Calculated properties

Si–Si bond oxidation in SiH(SiH3)(OH)-SiH3 (Si cluster model) by aqueous ClO⁻, 3 addl. explicit H2O, 1 M etchant, alt. path (not lowest found), stepwise oxidation by ωB97M-V/SMD//B3LYP-D4 (remark: this method missed its lab check; only the oxidant's O transfer was searched, and its Cl transfer may be much faster) -> ΔG‡(25 °C, largest rise from reactants or any earlier minimum) 43.6 kJ mol⁻¹
NH2/H-terminated AlN(10-10) (one NH2 on each top-layer Al, one H on each top-layer N), Si atom (in SiH3; bonded to 3 H, and to N of the surface) of the adsorbed product of the step N-H* + SiH3(NiPr2) → N-SiH3* + HNiPr2, coverage 1.08 × 10¹⁴ cm⁻² by r2SCAN ΔSCF on r2SCAN+rVV10 geometries (remark: its lab check passed, but had no case like this; the product may have lower forms) -> BE(Si 2p3/2) relative to E_vac of the surface prior to adsorption (single-line experimental calibration) 105.10 eV
HfB2 (P6/mmm), H trapped at a vacancy of Hf by r2SCAN+rVV10 on rescaled r2SCAN geometries (remark: not checked against measurements) -> common logarithm of the vacancy content per matrix atom that puts half of the H in H–vacancy complexes at 100 °C -18.4, common logarithm of the vacancy content per matrix atom that puts half of the H in H–vacancy complexes at 400 °C -10.6, common logarithm of the vacancy content per matrix atom that puts half of the H in H–vacancy complexes at 800 °C -7.1
amorphous TiO2, reaction Ti-O + H2S → Ti-SH + H-O of one molecule with one Ti-O bond, at one 2.08 Å bond picked for a low transition state and for a low product, with the attacked Ti bonded to 5 O, and the leaving O to 2 Ti at an angle of 143° to the bond, in the product by r2SCAN+rVV10 (remark: a learned potential made the glass; other bonds change too; the attacked bond doesn't fully break) -> distance between the attacked Ti and the leaving O 2.31 Å, Ti···S separation of the attacked centre and the guest molecule's S 2.61 Å, S–H distance (S from the molecule, H the transferred atom) 3.07 Å, distance between the leaving O and the transferred H 0.99 Å
reaction Ti(N(CH3)2)2Cl2* + Si* → Ti(N(CH3)2)2Cl* + SiCl* on Si-terminated C49-TiSi2(021) (axes a < c < b) by rev-vdW-DF2 (remark: this method missed its lab check) -> activation barrier from reactants adsorbed at infinite separation 0.52 eV
La3Rh4Ge4 (Immm), relaxed using the r2SCAN functional, a the shortest axis and c the longest by r2SCAN + spin-orbit coupling + Boltzmann transport with a constant mean free path (remark: the same calculation in r2SCAN missed its lab check; so anisotropic that a polycrystal's value can lie far from the mean) -> ordinary R_H (B ∥ a, B → 0, 295 K) 9.16 ×10⁻¹⁰ m³/C, ordinary low-field Hall coefficient R_H for B ∥ b at 295 K (negative for electrons) 0.426 ×10⁻¹⁰ m³/C, ordinary Hall resistivity per unit field ρ_H/B at 295 K for weak B along c (negative for electron-like conduction) -3.48 ×10⁻¹⁰ m³/C, direction-averaged initial slope dρ_H/dB of the ordinary Hall resistivity at 295 K (negative if electron-like) 2.04 ×10⁻¹⁰ m³/C
bare Ru(0001) surface, C atom (in C5H5Co; bonded to H, 2 C and Co; one of 5 alike) of the adsorbed product of the step Co(C5H5)(CO)* → Co(C5H5)* + CO* (earlier: CoCp(CO)2 dissociates at its bond to CO), coverage 0.99 × 10¹⁴ cm⁻² by r2SCAN ΔSCF on r2SCAN+rVV10 geometries (remark: not checked against measurements; not fully relaxed in its magnetic state; may be in another magnetic state; the product may have lower forms) -> initial-state part of the C 1s shift (relative to C bonded to H, 2 C and Co in gaseous CoCp(CO)2, after adding the adsorbate-free surface's work function) 0.55 eV
amorphous InGaO_x (In/Ga = 3/1), In atom (bonded to 6 O at 2.10 to 2.44 Å), melt-quench model no. 8, without defects by LAK on r2SCAN geometries (remark: such values missed their lab check, which had only other elements; a learned potential made the glass) -> ¹¹⁵In NQCC (C_Q) 283 MHz
Mg at the coincidence-site interface formed by Ru(0001) and WC-structure TaN(0001) with Ta termination, most compressed Ru site, solute density 1/1.01 nm⁻², coincidence cell 16:13, twist 13.9°, ε(TaN) = 2.2%, 2.2% by DFT-r2SCAN (remark: not checked against measurements; an idealized interface, with no sites tried inside the TaN) -> solute binding energy relative to a substitutional site in bulk Ru, negative if bound -0.07 eV
clean GaN(10-10) slab, surface Ga atom (bonded to 4 N, and to Al of the adsorbate; 1.1 Å below the adsorbate-free surface's top heavy atom) beside reacted AlMe3 (split into CH3Al (on Ga and N) and 2 × CH3 (on Ga)), coverage 1.01 × 10¹⁴ cm⁻² by r2SCAN ΔSCF on r2SCAN+rVV10 geometries (remark: its lab check passed, but had no case like this; other products may be lower) -> Ga 2p3/2 CLS relative to the substrate component 0.22 eV, ΔBE_initial(Ga 2p3/2) vs. substrate peak 0.25 eV, relaxation contribution to the Ga 2p3/2 chemical shift with respect to the substrate peak -0.03 eV
the gas-phase oxidative addition Ru(Me-amd)2(CO) + N2H4 → Ru(Me-amd)2(NH2)2(CO), Me-amd: N,N'-dimethylacetamidinate by r2SCAN-D4//ωB97X-D3(BJ) (remark: the same calculation in ωB97M-V missed its lab check on activation energies; spin-contaminated) -> activation enthalpy ΔH‡ at 298 K for the singlet pathway from isolated reactants 103.9 kJ mol⁻¹
Ge(100)-(2×1)-H with H–Ge–Ge–H dimers, after uptake of 12.5 O per nm², removal of one surface atom as Ge(g), 1.28 nm² slab cell by HSE06//r2SCAN+rVV10 (remark: not checked against measurements; a rebuilt layer, which a real surface needn't reach; an upper bound) -> energy cost of removal at the easiest site found, with any ligands abstracted from the surface 5.91 eV
InSb (F-43m) with Ca on 3.12% of the In sites (4.5×10²⁰ cm⁻³), periodic array of neutral dopants, at the undoped r2SCAN+rVV10 lattice, no spin-orbit coupling by LAK on r2SCAN geometries (remark: not checked against measurements) -> rigid-band E_V − E_F of the undoped host at the same hole density 0.198 eV, D(E_F) for rigid bands of the pure host at matched hole density 3.6e+21 per eV per cm³
silicon vacancy (V_Si) in the vicinity of the Si(001)-Si2N2O interface, 5.0 Å on the Si side of interface 2, site bonded to 4 Si atoms by TASK (remark: one site in one model; shallow levels aren't counted; a nearby site is lower; a lower state of another sort isn't counted) -> most stable defect charge state with the Fermi energy at the top of the silicon valence band 0.00 e, stable charge state at the Si CBM -1 e
H-terminated Si(111) (apart from the reaction site), band of the Si-Si stretch of SiH2 bonded to Cl and Si (mixed with the motion of the slab's own bonds; one mode per cell) at the reacting site after the step SiH2Cl2(g) → SiH2Cl* + Cl* (at two neighbouring top atoms (bare Si and bare Si)), 1.2 nm² per periodic cell by DFT-PBEsol (remark: the product may have lower forms; less sure, as it couples to atoms that were held) -> ω_harm 434 cm^-1
4H-SiC (P63mc), complex of a C vacancy and a Si-on-C antisite (V_C–Si_C), lowest-energy configuration for each charge state by DFT-HSE06 (remark: not checked against measurements) -> relaxation volume of the defect with charge +2, electron chemical potential at the VBM 14.1 Å³, relaxation volume for q = +2, E_F at the CBM 14.9 Å³, dΔE_f/dε for (001) in-plane biaxial strain (positive in tension), q = +2, ε_F = 0 at the VBM -357 meV/%, strain derivative of the defect formation energy for uniaxial stress along [100] (tensile strain positive), charge state +2, E_F at the VBM, minimum over defect orientations -202 meV/%, upper limit over orientations of the formation energy vs. tensile strain slope, uniaxial stress along [100], charge +2, Fermi energy at the valence band edge -65 meV/%